bixbyite diindium trioxide in Ia-3, No. 206, complex formed by a substitutional N impurity at the O site and an In vacancy (NO–VIn), charge +1, spin 1/2, on the In site with 6 O at a mean 2.19 Å, about C1 symmetry, nucleus: In with 6 O at 2.14 to 2.25 Å, 3.0 Å from the atom with the most spin | DD-PBE0 on HSE06 geometries (remark: this charge is never the stable one; rough, as it's sensitive to the k-mesh; the isotropic part lacks core polarization) | Fermi contact hyperfine parameter a of ¹¹⁵In 154 MHz | anisotropic ¹¹⁵In hyperfine interaction constant b (A∥ = a + 2b) 6.08 MHz